| crystal | space group | functional | V/N [Å³/atom] |
|---|---|---|---|
| V$_3$Co$_2$Rh$_3$ | No. 47 | DFT (r2SCAN) | 12.7 |
| V2MoCr | Imm2 | DFT (r2SCAN) | 13.5 |
| Mg$_2$CrTaN$_4$ | No. 10 | DFT (r2SCAN) | 10.0 |
| Ni4PdCu7 | P-1 | DFT (r2SCAN) | 11.4 |
| Rb$_2$NpF$_6$ | No. 162 | DFT (r2SCAN) | 21.9 |
| NiTaO$_4$ | No. 109 | r²SCAN+U | 10.7 |
| Ir2GeSb | Pmc21 | DFT (r2SCAN) | 17.4 |
| ordered Hf$_2$NiAs$_{0.5}$P$_{0.5}$ | No. 6 | DFT (r2SCAN) | 16.6 |
| Ba$_6$Pt$_2$Ag | No. 146 | DFT (r2SCAN) | 46.9 |
| CaMoN$_2$ | No. 194 | DFT (r2SCAN) | 11.2 |
| Rb$_2$K$_2$OsO$_4$ | No. 12 | DFT (r2SCAN) | 20.1 |
| Rb$_5$LaMo$_4$O$_{16}$ | No. 10 | DFT (r2SCAN) | 18.3 |
| YRhSn$_3$ | No. 107 | DFT (r2SCAN) | 24.3 |
| Ba3Pb2MgO6 | P-3m1 | DFT (r2SCAN) | 18.2 |
| Rb2MnPu2Se6 | C2/m | r²SCAN+rVV10 | 31.4 |
| Ta$_2$NbB$_6$ | No. 191 | DFT (r2SCAN) | 9.2 |
| Sr2RhAg | P21/m | DFT (r2SCAN) | 28.0 |
| Sc2Ga2Al | P4/mbm | DFT (r2SCAN) | 18.6 |
| AgIn | P-6m2 | DFT (r2SCAN) | 20.6 |
| InPa(BO$_3$)$_2$ | No. 15 | DFT (r2SCAN) | 13.5 |
| V2Co3Rh3 | Pmmm | DFT (r2SCAN) | 12.5 |
| Ti$_6$MoCu | No. 139 | DFT (r2SCAN) | 16.2 |
| Rb$_2$MgSiS$_4$ | No. 70 | r²SCAN+rVV10 | 28.3 |
| Pd$_4$AgZn$_{15}$ | No. 123 | DFT (r2SCAN) | 14.0 |